{"compound": "bixbyite yttrium sesquioxide", "system": "substitutional S on the O site", "method": "HSE06", "remark": "this charge state isn't settled", "closest sulfur–yttrium distance, charge state 0 [angstrom]": 2.49, "S displacement from the ideal lattice site, charge state 0 [angstrom]": 0.37, "closest sulfur–yttrium distance, charge state -1 [angstrom]": 2.49, "S displacement from the ideal lattice site, charge state -1 [angstrom]": 0.38}